Calculated properties

Q: What does GW (G0W0@PBE) give for h-BN (P63/mmc) (+1% uniaxial strain along [0001])?
A: The calculated energy gap is 5.17 eV.
In experiments on unstrained BN (hexagonal, P63/mmc), the band gap is 5.97 eV (bulk).

Q: What does PBEsol give for Ge2ZrSnO6 (I4mm) (at 6 GPa)?
A: The cell volume per atom is 12.8 Å³/atom.

Q: What does LDA give for a sheet of ordered SnS0.5Se1.5?
A: The ionization potential (IP) is 6.22 eV.

Task: estimate the rev-vdW-DF2 result for Ge2Ga2Te5 (P-3m1) (+2.4% biaxial strain in the (0001) plane, other dimensions held).
Answer: mean nearest-neighbour distance 2.874 Å, shortest Ge–X distance (X in the first shell) 2.931 Å and largest Ge–ligand distance in the first coordination shell 3.009 Å

Task: estimate the PBEsol result for orthorhombic ordered W0.25Mo0.75 (Cmmm) (under uniaxial strain of -1.5% in the [010] direction) (remark: doubtful).
Answer: strain-induced change in total energy 3.298 meV per atom

Q: What does PBEsol give for cubic AlSb (F-43m)?
A: The mean high-frequency relative permittivity is 12.01, the orientationally averaged refractive index in the long-wavelength limit is 3.465 and the double refraction (ne − no) is 0.000.
In experiments on it, the electronic permittivity is 10.2 (optical dielectric constant) and the refractive index is 3.2 (optical region).

Task: estimate the HSE03 result for orthorhombic ZrMo3N4 (Cmmm).
Answer: calculated energy gap 0.00 eV

Task: estimate the RPBE result for trigonal GaAlNAs (P3m1) (under uniaxial strain of -1.2% in the [11-20] direction).
Answer: near-Fermi-level density of states (DOS, window half-width ≈ 0.2 eV) 0.099 states/eV per atom